[ωB97M-V//ωB97X-D3(BJ)] gas-phase dissociative ionization e⁻ + Ta(NtBu)(OH) → Ta(OH)⁺ + NtBu + 2 e⁻ (remark: not checked against measurements; spin-contaminated; a ground state's spin is unsure): thermodynamic threshold energy at 0 K = 12.91 eV
[B2GP-PLYP-D3(BJ)//ωB97X-D3(BJ)] the gas-phase dissociative electron attachment e⁻ + InCl2(OSiH3) → InCl(OSiH3) + Cl⁻ (remark: not checked against measurements): thermodynamic threshold energy at 0 K = 0.11 eV
[CCSD(T)//ωB97X-D3(BJ)] gas-phase dissociative electron attachment e⁻ + ZrCpF → ZrCp + F⁻ (remark: not checked against measurements; a ground state's spin is unsure): thermodynamic threshold energy at 0 K = 3.66 eV
[r2SCAN-D4//ωB97X-D3(BJ)] dissociative (e,2e) ionization of gas-phase In(OH) to In⁺ and neutral OH (remark: not checked against measurements): thermodynamic threshold energy at 0 K = 9.88 eV
[ωB97M-V//ωB97X-D3(BJ)] gas-phase dissociative electron attachment e⁻ + PdCl2(PMe3) → PdCl(PMe3) + Cl⁻ (remark: not checked against measurements): thermodynamic threshold energy at 0 K = -0.39 eV
[B2GP-PLYP-D3(BJ)//ωB97X-D3(BJ)] gas-phase dissociative electron attachment e⁻ + SbH2Me → SbH2⁻ + CH3 (remark: not checked against measurements): thermodynamic threshold energy at 0 K = 1.08 eV
[PBE0-D3(BJ)//ωB97X-D3(BJ)] gas-phase dissociative electron attachment e⁻ + MgH(iPr) → MgH⁻ + iPr (remark: not checked against measurements): thermodynamic threshold energy at 0 K = 1.18 eV
[ωB97M-V//ωB97X-D3(BJ)] the gas-phase dissociative ionization e⁻ + SnBrI2 → SnBrI⁺ + I + 2 e⁻ (remark: not checked against measurements): thermodynamic threshold energy at 0 K = 9.92 eV
[ωB97M-V//ωB97X-D3(BJ)] gas-phase dissociative ionization e⁻ + MoOCl(NEt2) → MoO(NEt2)⁺ (rearranged) + Cl + 2 e⁻ (remark: not checked against measurements; a ground state's spin is unsure): thermodynamic threshold energy at 0 K = 11.13 eV
[CCSD(T)//ωB97X-D3(BJ)] gas-phase negative ion formation via e⁻ + CoHF2 → CoHF + F⁻ (remark: not checked against measurements; spin-contaminated): thermodynamic threshold energy at 0 K = 0.44 eV
[B2GP-PLYP-D3(BJ)//ωB97X-D3(BJ)] SnBr(g) + e⁻ → Sn⁻(g) + Br(g) (remark: not checked against measurements): thermodynamic threshold energy at 0 K = 2.26 eV
[B2GP-PLYP-D3(BJ)//ωB97X-D3(BJ)] gas-phase dissociative ionization e⁻ + BH(OtBu) → B(OtBu)⁺ (as loosely held pieces) + H + 2 e⁻ (remark: not checked against measurements): thermodynamic threshold energy at 0 K = 10.35 eV
[r2SCAN-D4//ωB97X-D3(BJ)] the gas-phase ion-pair formation e⁻ + Mn(OH)2 → Mn(OH)⁺ + OH⁻ + e⁻ (remark: not checked against measurements): thermodynamic threshold energy at 0 K = 10.21 eV
[PBE0-D3(BJ)//ωB97X-D3(BJ)] gas-phase dissociative electron attachment e⁻ + SiCpH → SiH⁻ + Cp (remark: not checked against measurements): thermodynamic threshold energy at 0 K = 1.78 eV
[B2GP-PLYP-D3(BJ)//ωB97X-D3(BJ)] gas-phase ion-pair formation e⁻ + SiHMeCl → SiHCl⁻ + CH3⁺ + e⁻ (remark: not checked against measurements): thermodynamic threshold energy at 0 K = 11.12 eV
[PBE0-D3(BJ)//ωB97X-D3(BJ)] TeO(OH)2⁺ + O + 2e⁻ channel in electron ionization of gaseous TeO2(OH)2 (remark: not checked against measurements): thermodynamic threshold energy at 0 K = 11.93 eV